DFT results

diamond-cubic germanium, substitutional Cu, at the measured lattice, charge 0, spin 1/2, about Cs symmetry, nucleus: Ge with 4 Ge at 2.44 to 2.45 Å, 3.96 Å from the atom with the most spin, mean of 2 alike; HSE (remark: probably depends on the cell's size; sensitive to the k-mesh; the isotropic part lacks core polarization); isotropic ⁷³Ge hyperfine coupling a: -3.40 MHz; axial ⁷³Ge hyperfine coupling b (A∥ = a + 2b): -1.09 MHz